DFT results

AgO2Rb3STl2 (P-4m2, no. 115) | MS0 | E_f: -0.72 eV per atom
ScPdCu (Cmcm) | r2SCAN+D3(BJ)-ATM | E_f: -0.60 eV per atom